Calculated properties

Task: estimate the r2SCAN on r2SCAN+rVV10 geometries result for a surface Zr atom (bonded to 6 O, and to F of the adsorbate; 1.7 Å below the adsorbate-free surface's top heavy atom) beside reacted HF (split into F (on Zr) and H (on O)) on hydroxylated monoclinic ZrO2(-111) surface (4.5 bridging OH/nm²) (0.75 nm⁻² coverage) (remark: other products may be lower).
Answer: Bader charge of Zr (ground state) 2.68 e and Bader charge of Zr (with the core hole, counting its charge) 2.74 e